DFT results

DFT-r2SCAN gives Cd4BeS5 (space group I-4) (remark: signs depend on the cell's orientation) an electronic contribution to the electro-optic coefficient r41 of -1.32 pm/V, an electronic contribution to the electro-optic coefficient r63 of -1.33 pm/V, an electronic contribution to the electro-optic coefficient r51 of -1.08 pm/V and an electronic contribution to the electro-optic coefficient r13 of -1.09 pm/V.